The C_N–Zr_Al complex in AlN (aluminum nitride) (charge 0, atom: Al with 3 N at 1.90 Å and 1 C at 1.92 Å, 1.9 Å from the defect) was studied in r2SCAN meta-GGA, where its ground-state q_Bader(Al) equals 2.37 e and its shift in the QTAIM atomic charge of Al from its value in the defect-free crystal equals -0.03 e. The Al_La–O_i complex in hexagonal lanthanum oxide (P-3m1) (charge -2, atom: Al with 4 O at 1.77 to 1.82 Å, part of the defect) was studied in r2SCAN meta-GGA, where its ground-state q_Bader(Al) equals 2.45 e. Within r2SCAN meta-GGA, the Ca_Al–V_O complex in alpha-alumina (charge state +1) is found to have a Bader effective charge of an individual Al atom at a distance of 2.7 Å from the defect center of 2.48 e, a Bader effective charge of an individual O atom at a distance of 2.7 Å from the defect center of -1.67 e, a Bader effective charge of an individual O atom at a distance of 2.8 Å from the defect center of -1.67 e, a Bader effective charge of an individual O atom at a distance of 3.0 Å from the defect center of -1.67 e, a 3-atom average of the O net atomic charge (Bader) at 3.1 Å from the defect center of -1.67 e and a Bader effective charge of an individual O atom at a distance of 4.3 Å from the defect center of -1.68 e. Within r2SCAN on r2SCAN+rVV10 geometries, a surface Al atom (bonded to 9 Al, and to Ga of the adsorbate; 0.1 Å above the adsorbate-free surface's top heavy atom; one of 3 alike) beside reacted GaEt3 (split into C4H10Ga (on Al) and C2H5 (on Al)) on clean (111) surface of aluminum (adsorbed at a surface density of 0.91 × 10¹⁴ per cm²) (remark: other products may be lower) is found to have a Bader atomic charge q(Al) in the electronic ground state of 0.21 e, a final-state Bader charge of Al, including the core-hole charge of -1.27 e and a spread of initial-state Al 2p3/2 binding-energy shifts over like sites (maximum minus minimum) of 0.24 eV.